Computed values

At the PBE0-D3(BJ) level, gaseous [AlH2(vinyl)]2 shows a shortest Al-H distance (centre to ligand) of 1.579 Å, a longest Al-H distance (centre to ligand) of 1.742 Å, a Al-C distance (centre to ligand) of 1.935 Å, an intrinsic atomic orbital charge on the central Al of 0.76 e, a Bader charge on the central Al of 2.28 e and a distance between the two central atoms of 2.605 Å. According to HSE06 on r2SCAN geometries, an O atom (neighbours Zn at 2.02 Å (which has 3 O), Zn at 2.09 Å (4 O), In at 2.15 Å (5 O), In at 2.18 Å (6 O); 2.74 Å from the defect) at an O vacancy (charge +1; the missing O was bonded to 1 In and 3 Zn; nearest metals Zn at 1.6 Å, Zn at 1.9 Å, In at 2.5 Å, Zn at 3.2 Å and Zn at 3.5 Å) in amorphous oxide with a metal composition of In:Ga:Zn = 2:1:2 (remark: a learned potential made the glass; this form is never the stable one in HSE06) has a net s spin on the atom (in its PAW sphere) of 0.004 electrons and a net p spin on the atom (in its PAW sphere) of 0.023 electrons.